First-principles data

(101) surface of α-cristobalite SiO2 with 4.9 Q³ silanols/nm², band of the antisymmetric deformation of CH3 bonded to N (12 modes per cell) at the reacting site after the step Zn-O-H* + Hf(NMe2)4 → Zn-O-Hf(NMe2)3* + HNMe2 (earlier: ZnMe2 binds at O-H and loses Me as CH4, then H2O replaces the grafted group's Me with OH, releasing CH4), 1.6 nm² cell | GGA-PBEsol (remark: such values missed their lab check in r2SCAN+rVV10; the product may have lower forms) | harmonic wavenumber (intensity-weighted mean) 1415 cm-1